Simulation summary

crystal  system  theory  remark  ¹¹⁵In quadrupolar coupling constant C_Q [MHz]
a-InGaZnO4 obtained at a quenching rate of 270 K ps⁻¹  In atom (bonded to 5 O at 2.09 to 2.20 Å), pristine, quenched model 3  r2SCAN with semicore states  such values missed their lab check, which had only other elements; a learned potential made the glass; the sign means little, as η is near 1  238